DFT results

| Crystal | System | Method | Si(NH2) restoring force (t = 5.92 fs) [eV/Å] | Si(NH2) restoring force (t = 11.97 fs) [eV/Å] | Si(NH2) restoring force (t = 19.59 fs) [eV/Å] | Si(NH2) restoring force (t = 29.4 fs) [eV/Å] | Si(NH2) restoring force (t = 40.43 fs) [eV/Å] | Si(NH2) restoring force (t = 52.43 fs) [eV/Å] |
|---|---|---|---|---|---|---|---|---|
| β-Si3N4(10-10) with NH2 and NH coverages of 4.5 and 4.5 nm⁻² | recoil ejection of Si(NH2) from the surface, single trajectory, recoil energy 18.95 eV, whole Si(NH2) group kicked along the outward surface normal, 3 Si–N bonds to the surface, group's Si atom 2.23 Å below the topmost atom, 1.32 nm² cell, 0 K | r2SCAN molecular dynamics | 8.06 | 9.71 | 8.20 | 1.63 | 1.39 | 1.51 |